Simulation summary

## amorphous indium-zinc oxide (5:1 In:Zn), O atom (bonded to 4 In; 3.60 Å from the defect) at an O vacancy (charge 0; the missing O was bonded to 3 In and 1 Zn; nearest metals In at 2.0 Å, In at 2.2 Å, In at 2.5 Å, Zn at 3.3 Å and In at 3.5 Å)
HSE06 on r2SCAN geometries results
remark: such values missed their lab check; a learned potential made the glass; it may ionize in a larger cell
NQCC C_Q for ¹⁷O: 1.94 MHz

## β-Ga2O3 in C2/m, Be on Ga's site next to Li on Ga's site, in its lowest form at each charge
HSE06 results
remark: not checked against measurements
V_rel (q = 0): -1.0 Å3

## amorphous indium-zinc oxide (2:1 In:Zn), O atom (bonded to 3 In; 2.95 Å from the defect) at an O vacancy with one H 3.3 Å away (charge -1; as H on metal; the missing O was bonded to 3 In and 1 Zn; the metals nearest to the vacant site are In at 1.8 Å, In at 1.9 Å, In at 2.0 Å, In at 3.4 Å and In at 3.5 Å)
LAK on r2SCAN geometries results
remark: such values missed their lab check; a learned potential made the glass; metals trap two of the electrons, and in HSE06 such forms are almost never as stable as charge +1
NQCC C_Q for ¹⁷O: 5.13 MHz

## cubic yttrium(III) oxide in Ia-3, cubic, O interstitial complexed with Zr replacing Y, C1-symmetric defect with net charge +1
RPBE at r2SCAN's lattice results
oxygen–oxygen bond distance in the defect centre: 1.488 Å

## a-InGaZnO (In:Ga:Zn = 3:2:1), O atom (bonded to 2 In and 1 Ga; 2.80 Å from the defect) at interstitial H (charge +1; as a hydroxyl; nearest metals In at 2.6 Å, In at 2.6 Å, Ga at 2.6 Å, Ga at 2.7 Å and In at 3.0 Å)
r2SCAN results
remark: not checked against measurements; a learned potential made the glass; without the cell's charged background, about 0.2 eV higher per unit of positive charge; with the core hole its sign may differ
initial-state chemical shift of the O 1s binding energy from its mean in the defect-free film: -0.20 eV
initial-state ΔBE(O 1s) vs. the same atom without the defect: 0.20 eV

## Sn substituting for In near the a-HfO2/a-In3GaZn2O8 interface, d = 6.3 Å from interface 2 into a-In3GaZn2O8, local coordination 5 × O
HSE06 results
remark: one site in one model
total spin magnetisation in charge state +1: 0.00 Bohr magnetons
shortest interatomic distance from the Sn atom to a bonded neighbour, O, charge state +1: 2.017 Å
atomic charge of Sn in the intrinsic atomic orbital basis, charge state +1: 1.74 e

## ordered Hf0.5Zr0.5O2 in Pc, monoclinic, La replacing Zr complexed with La replacing Zr, polar orthorhombic phase, alternating Hf/Zr (001) layers, charge state -1, S = 1/2, approximately C1 symmetry
HSE06 results
remark: this charge is never the stable one
total spin population on the Hf atoms: -0.01 electrons
total spin population on the La atoms: 0.03 electrons
total spin population on the O atoms: 0.99 electrons
total spin population on the Zr atoms: -0.02 electrons

## polar o-Hf0.5Zr0.5O2 co-doped with cation-site Al (6.25%) and anion-site Cl (3.12%), cell relaxed to zero stress, single Hf15Zr15Al2O62Cl2 SQS, all units switched together through Pbcm, oxygen penetrating the cation planes
PBEsol results
remark: the same calculation in r2SCAN+rVV10 missed its lab check; real films switch at far lower fields
intrinsic E_c from the steepest slope of the path (forward): 16.2 MV/cm
homogeneous-switching coercive field from the path's steepest slope, backward: 16.1 MV/cm